| compound | space group | case | theory | remark | result |
|---|---|---|---|---|---|
| bulk 2H-tungsten(IV) sulfide | - | tin hopping between interstitial positions, +2 charge state | DFT-r2SCAN | r2SCAN's barrier changed by -0.31 eV from the smaller supercell to the larger, so it may not be converged in the cell's size | barrier to migration along the (0 0 1) plane 1.40 eV |
| AuLa2Sn2 | C2/m | (001) slab, top layer La, then Sn | DFT-r2SCAN | - | surface energy σ 0.80 J m⁻² |